Simulation summary

## MnFeGe (Pmmn), +2.4% biaxial strain in the (001) plane, other dimensions held
optB88-vdW results
density of states within about 0.2 eV of the Fermi energy: 0.586 states/eV per atom
electron spin polarization in an energy window around EF: -45.01 %
largest single-site spin moment (m_max): 2.893 μ_B